| compound | case | functional | remark | result |
|---|---|---|---|---|
| Ge dangling bond (backed by three Ge) with added OH near the GeO2/Ge(001) interface | d_int = 1.4 Å (in Ge, from interface #2) | HSE | one site in one model; the site was built around H, so may be tight; a lower structure may be missing; the passivant also bonds to other atoms; its depth differs with its charge; not checked against measurements | ΔE_pass vs. O2 and H2 molecules, Fermi level at the Ge midgap (exothermic < 0) -2.58 eV; ΔE_pass (from H2O, 1/2 H2 released, E_F at Ge midgap, negative if exothermic) 0.03 eV |
| Ge dangling bond (backed by three Ge) with added OH near the HfO2/Ge(001) interface | 0.6 Å from the bottom HfO2/Ge(001) interface (interface 2), on the Ge side | HISS | one site in one model; the site was built around H, so may be tight; a lower structure may be missing; the passivant also bonds to other atoms; a nearby site is lower; a lower state of another sort isn't counted; its depth differs with its charge; not checked against measurements | ΔE_pass vs. O2 and H2 molecules, Fermi level at the Ge midgap (exothermic < 0) -3.89 eV; ΔE_pass (from H2O, 1/2 H2 released, E_F at Ge midgap, negative if exothermic) -1.13 eV |
| Al dangling bond (backed by three N) with added OH near the interface of Si3N4 on the polar faces of Al0.25Ga0.75N | in Al0.25Ga0.75N, 0.7 Å from the metal-polar Al0.25Ga0.75N(0001)/Si3N4 interface (no. 1) | r²SCAN | one site in one model; the site was built around H, so may be tight; a lower structure may be missing; its depth differs with its charge; not checked against measurements | ΔE_pass vs. O2 and H2 molecules, Fermi level at the Al0.25Ga0.75N midgap (exothermic < 0) -4.01 eV; passivation energy E_pass (H2O in, 1/2 H2 out, negative = exothermic) at midgap Fermi level of Al0.25Ga0.75N -1.53 eV |